Computed values

Q: What does GGA-PBE give for LaAgLi (P-6m2)?
A: The ΔEf is -0.15 eV atom⁻¹.

Q: What does r2SCAN meta-GGA give for La2ZnSiO6 (P4/mmm) (remark: doubtful: it includes the strain energy of another functional's geometry)?
A: The ΔEf is -3.05 eV atom⁻¹.

Q: What does SevenNet-0 (machine-learned potential) give for CuSbF2Br2 (P4mm) (remark: doubtful: it includes the strain energy of another functional's geometry)?
A: The ΔEf is -1.20 eV atom⁻¹.

Task: estimate the MACE-MPA-0 (machine-learned potential) result for Cd₂SSe (#156).
Answer: ΔEf -0.64 eV atom⁻¹

Task: estimate the GGA-PBEsol result for Ge2ZrNbO6 (P4/mmm) (remark: doubtful: it includes the strain energy of another functional's geometry).
Answer: ΔEf -1.97 eV atom⁻¹

Task: estimate the GGA-PBEsol result for CaCdB₄H₁₆ (#35).
Answer: ΔEf -0.17 eV atom⁻¹

Task: estimate the GGA-PBE result for Hf₂N₂O (#44).
Answer: ΔEf -1.97 eV atom⁻¹

Q: What does GGA-PBEsol give for CsGeBrI₂ (#123)?
A: The ΔEf is -1.11 eV atom⁻¹.